Calculated properties

amorphous InGaZnO$_4$ surface with 6.9 OH groups per nm², loss peak (mostly the Si-H stretch of SiH2 bonded to N and O; the lower in wavenumber of 2 such) in the infrared difference spectrum (after less before, reacting groups only, field normal to the surface, 20 cm-1 line width) of the step O-H* + O-SiH2(NHtBu)* → (O)2SiH2* + tBuNH2 (earlier: SiH2(NHtBu)2 binds at O-H and loses NHtBu as tBuNH2), A$_{cell}$ = 1.2 nm² by r2SCAN+rVV10 (remark: such values missed their lab check in r2SCAN+rVV10; one small patch, and a learned potential made the glass; the product may have lower forms) -> wave number (harmonic) 2156 1/cm
alpha-quartz SiO$_2$ (P3$_2$21), hafnium–copper defect pair (Hf$_{\mathrm{Si}}$–Cu$_{\mathrm{i}}$), charge +2, spin 1/2, about C1 symmetry, nucleus: O with 1 Si at 1.65 Å, 1 Hf at 2.00 Å and 1 Cu at 2.08 Å, 2.08 Å from the atom with the most spin by r2SCAN on HSE06 geometries -> C$_Q$(¹⁷O) 3.58 MHz, net spin within the atom's Voronoi cell 0.069 electrons
baddeleyite-type HfO$_2$, nitrogen–lithium defect pair (N$_{\mathrm{O}}$–Li$_{\mathrm{i}}$), q = 0, 4-fold coordinated O site, host O–Hf bond lengths 2.14–2.25 Å by r²SCAN -> Bader partial charge q on one hafnium atom lying 2.0 Å from the defect center 2.56 e, Bader partial charge q on one oxygen atom lying 2.2 Å from the defect center -1.34 e, Bader partial charge q on one oxygen atom lying 2.3 Å from the defect center -1.33 e, Bader partial charge q on one hafnium atom lying 2.3 Å from the defect center 2.61 e, O Bader charge (mean of 4 atoms, 2.6 Å from defect centre) -1.35 e, Bader partial charge q on one hafnium atom lying 2.6 Å from the defect center 2.60 e
amorphous Ga-Zn oxide (Ga:Zn = 5:1), Ga atom (bonded to 5 O; to 4 O without the defect; 2.49 Å from the defect) at interstitial H (charge -1; as a hydroxyl; nearest metals Ga at 2.4 Å, Ga at 2.5 Å, Zn at 2.8 Å, Ga at 2.9 Å and Ga at 3.0 Å) by HSE06 on r2SCAN geometries (remark: such values missed their lab check; a learned potential made the glass; metals trap two of the electrons; includes a lasting rearrangement of the glass) -> ⁷¹Ga NMR quadrupolar coupling parameter C_Q 11.0 MHz
Hf$_{0.5}$Zr$_{0.5}$O$_2$ in the orthorhombic Pbcn structure with 6.25% Al and 6.25% Ta substitution on the cation sublattice, in-plane lattice fixed to the polar phase's (001) plane at 0% biaxial strain, most stable orientation of this phase, one Hf$_{14}$Zr$_{14}$Al$_2$Ta$_2$O$_{64}$ special quasirandom structure by HSE06 on r2SCAN+rVV10 geometries (remark: not checked against measurements) -> highest occupied electronic level measured from that of the polar Pca2_1 film, with energies lined up at the anions -0.24 eV, ΔE$_{CBM}$ vs polar Pca21 film (anion alignment) -0.02 eV
perovskite SrTiO$_3$ with 1 In and 1 Nb both substituting for Ti per 8 formula units, stress-free P1 cell, most stable ordering found, pseudocubic frame with a ≤ b ≤ c, single-domain state at 0 K, strain held fixed by r2SCAN+rVV10 with PBEsol's Born charges and ε∞ (remark: this method missed its lab check; seems to include a switch that may be irreversible; the cell is polar, so this may be a frozen ferroelectric's response; omits the quantum motion that keeps real SrTiO3 non-polar) -> a-axis relative permittivity between −1 and +1 MV/cm 192, polarization change ΔP along a under 1 MV/cm applied in the dielectrically stiffer sense 8.60 μC cm⁻², energy storage density at 1 MV/cm along the a axis, in the stiffer sense 3.52 J/cm³, induced polarization along the a axis at 1 MV/cm for the softer field polarity 25.17 μC cm⁻², energy storage density at 1 MV/cm along the a axis, in the softer sense 3.75 J/cm³
rock-salt PbSe (Fm-3m), interstitial K by DD-RSH-CAM + a hydrogenic model with r2SCAN's band mass (remark: a lower state may be missing; the guest may have taken a host atom's site; spin-orbit coupling matters here, and is left out; this method missed its lab check) -> trap level E$_t$ − E$_v$ (1+/0) 0.54 eV, trap depth E$_c$ − E$_t$ (1+/0) 0.00 eV
a-In–Ga–Zn–O with cation ratio In:Ga:Zn = 4:1:1, In atom (bonded to 5 O; to 6 O without the defect; 3.64 Å from the defect) at two interstitial H from a split H2 (charge 0; as one H on metal and a hydroxyl; the metals nearest to either H are In at 1.8 Å, In at 2.6 Å, In at 2.6 Å, In at 2.6 Å and In at 2.7 Å) by HSE06 on r2SCAN geometries (remark: such values missed their lab check, which had only other elements; a learned potential made the glass) -> ¹¹⁵In C_Q -139 MHz
diamond (C), palladium at a substitutional site (Pd$_{\mathrm{C}}$), net charge -1, spin state S = 3/2, defect symmetry ~Td by r2SCAN on HSE06 geometries -> net spin magnetization summed over all C sites 2.18 electrons, net spin magnetization summed over all Pd sites 0.82 electrons
tungsten at the Σ3 (111) coherent twin boundary with a [1$\bar{1}$0] tilt axis in fcc iridium, on Ir sites, solute coverage 1.3 atoms/nm² by LAK + Landauer transport (remark: the same calculation in r2SCAN missed its lab check on pure metals' clean boundaries; may not be converged) -> increase in resistance-area product over the clean boundary 0.0789 fΩ m², RA product 0.178 fΩ m², R̄ 24.9 %, G/A (Landauer) 1.397 ×10¹⁵ S/m²
4H-SiC, silicon–fluorine defect pair (Si$_{\mathrm{C}}$–F$_{\mathrm{i}}$), polytype 4H, defect charge +1, C position with 4-fold Si coordination at 1.89 Å by r²SCAN (remark: such values missed their lab check; the frozen core may make Si's shifts 10 to 20% too large) -> defect-induced change in the 2p binding energy of one silicon atom 4.7 Å from the center of the defect (initial-state model, relative to the perfect crystal) 0.55 eV
gaseous Cu(C2H4), name: (ethylene)copper by binary-encounter-Bethe (BEB) theory on G0W0 levels//ωB97X-D3(BJ) (remark: not checked against measurements) -> electron-impact total ionization cross section (TICS) at 8 eV 0.614 Å², electron-impact total ionization cross section (TICS) at 10 eV 1.33 Å², electron-impact total ionization cross section (TICS) at 12 eV 2.10 Å², electron-impact total ionization cross section (TICS) at 15 eV 3.30 Å², electron-impact total ionization cross section (TICS) at 20 eV 5.25 Å², electron-impact total ionization cross section (TICS) at 30 eV 7.97 Å²
amorphous ZrO$_2$/amorphous Al$_2$O$_3$ heterostructure, O atom (bonded to 3 Zr at 2.12 to 2.25 Å; 2.8 Å from the defect's centre; 4.2 Å into the amorphous ZrO2 from the interface) at an O vacancy (charge 0; 5.5 Å into the amorphous ZrO2 from the interface) in a stack by HSE06 (remark: one small model of the interface) -> q_O (IAO, ground state) -0.87 e
β-Si$_3$N$_4$, niobium dopant on a silicon site (Nb$_{\mathrm{Si}}$), charge 0, spin 1/2, about Cs symmetry, nucleus: Si with 4 N at 1.69 to 1.74 Å, 3.03 Å from the atom with the most spin, mean of 2 alike by DD-PBE0 on HSE06 geometries -> net spin within the atom's Voronoi cell 0.009 electrons
α-Al$_2$O$_3$, platinum dopant on an aluminum site (Pt$_{\mathrm{Al}}$), 0 charge state, S = 1/2, symmetry close to C1 by DD-PBE0 on HSE06 geometries -> net spin magnetization summed over all Al sites 0.00 electrons, net spin magnetization summed over all O sites 0.37 electrons, net spin magnetization summed over all Pt sites 0.63 electrons
Hf single atom + V_S(top) + V_S(bottom), same column, in free-standing 1H-NbS$_2$ monolayer by RPBE on rev-vdW-DF2 geometries (remark: not checked against measurements) -> penetration barrier through the sheet from the landing site 1.55 eV
bromine-doped 2H-MoSe$_2$ (P63/mmc) at a doping level of 3.2×10²⁰ atoms/cm³ (1% Se-site substitution), bulk layered material, ordered neutral dopants, lattice constants fixed at pristine r2SCAN+rVV10 values, SOC neglected by LAK on r2SCAN+rVV10 geometries (remark: not checked against measurements; its carriers are neither clearly free nor bound; the conduction band edge is ill-defined) -> change in energy on doping of the lowest component of the split majority-spin conduction band edge -0.114 eV, fraction of the majority-spin conduction-band-edge spectral weight in the lowest of its split levels 43 %, doping-induced shift of the second-lowest majority-spin CBM sublevel 0.004 eV, majority-spin spectral weight of the second-lowest split conduction-band-edge level 43 %
Mo(110), with half a layer of O in threefold hollows (2×1), O atom (bonded to C and Si; one of 2 alike) of intact adsorbed Si(OEt)4, coverage 0.89 per nm² by r2SCAN+rVV10 (remark: at best metastable, as a reacted form is lower) -> r(O-C) 1.44 Å, r(O-Si) 1.61 Å, z coordinate relative to the highest non-hydrogen atom of the slab without adsorbate 3.3 Å
CH$_2$CHCH* → CHCHCH* + H* over Ni-terminated δ-Ni$_2$Si(100) (axes b < a < c) in the presence of 15.3 Si per nm², lateral cell area: 1.05 nm² by optB88-vdW//rev-vdW-DF2 (remark: the same calculation in rev-vdW-DF2 missed its lab check on clean surfaces' barriers; the surface itself rearranges) -> reaction barrier measured from the adsorbed reactant 1.59 eV
cleavage of the Si–O bond by HF in water for the Si(OH)F$_2$-OSiH$_3$ cluster model of SiO$_2$, 4 extra explicit H2O, [etchant] = 1 M, associative pathway by LC-ωPBE-D3(BJ)/SMD//B3LYP-D4 (remark: this method missed its lab check) -> ΔG of the reactant complex vs. separated reactants (25 °C) 18.9 kJ mol⁻¹, Gibbs free energy of the first transition state (Si-F bond formation and H transfer) relative to the separated reactants at 25 °C 42.7 kJ mol⁻¹, G(adduct intermediate) − G(separated reactants) at 25 °C 7.8 kJ mol⁻¹, G(TS2) − G(separated reactants) for Si–O bond breaking with H transfer at 25 °C 41.5 kJ mol⁻¹, G$_{rel}$ of the product complex (25 °C, reference: infinitely separated reactants) 21.1 kJ mol⁻¹
SiGe (F-43m) with Zn on 1.56% of the Ge sites (3.7×10²⁰ cm⁻³), ordered alloy, periodic array of neutral dopants, at the undoped r2SCAN lattice, no spin-orbit coupling by r²SCAN (remark: not checked against measurements) -> E$_c$(L) − E$_{CBM}$ in the undoped host 0.421 eV, doping-induced shift of the L valley relative to the conduction band edge -0.005 eV
chd adsorbed on Ru(0001) precovered with 1.9 (MeCp) per nm², 1.59 nm² cell, chd: 1,3-cyclohexadiene by RPBE//rev-vdW-DF2 (remark: the same calculation in rev-vdW-DF2 missed its lab check on clean surfaces; the clean surface's cell may differ in width) -> ΔΔE_ads vs. clean surface (positive = weaker binding) 0.68 eV
tungsten carbide W$_2$C (P$\bar{3}$1m), platinum dopant on a tungsten site (Pt$_{\mathrm{W}}$), rich limits from the elemental reference phases or the onset of spontaneous vacancy formation, neglecting secondary compound phases by optB86b-vdW on r2SCAN geometries (remark: not checked against measurements) -> heat of solution of bulk platinum at the W-rich limit 1.37 eV, heat of solution of bulk platinum at the C-rich limit 1.29 eV
sinoite (Si$_2$N$_2$O), boron–phosphorus defect pair (B$_{\mathrm{Si}}$–P$_{\mathrm{Si}}$), global-minimum configuration found for each charge state by DD-r2SCAN (remark: the pair may not be bound; not checked against measurements) -> lowest eigenvalue of the elastic dipole tensor in charge state -2, with the Fermi level at the VBM (positive for lattice expansion) -8.8 eV, P$_2$ (principal elastic dipole components ordered P$_1$ ≤ P$_2$ ≤ P$_3$, positive = expansive), q = -2, E$_F$ = E$_{VBM}$ 1.3 eV, maximum eigenvalue of the elastic dipole tensor P$_{ij}$ for q = -2 and E$_F$ = E$_{VBM}$ (positive = expansive) 8.5 eV